Calculated properties

With PBE0@PBE, we obtain for Mg2CdZnSe4 in Pm (uniaxial [100] strain of -2%) a computed electronic band gap of 3.2 eV.
With PBE+D3(BJ), we obtain for a sheet of Ga2SeS a computed electronic band gap of 2.3 eV.
Calculations on MnFe2Al in I4/mmm with HSEsol yield a computed electronic band gap of 0.0 eV.
Calculations on Sn2PtS6 in P-3m1 with RPBE yield a computed electronic band gap of 0.7 eV.